DFT results

Cs2KRuOF5 (I4mm, no. 107)
functional: r²SCAN
average Cs Bader charge: 0.92 e
average K Bader charge: 0.89 e
average Ru Bader charge: 1.97 e
average O Bader charge: -0.92 e
average F Bader charge: -0.75 e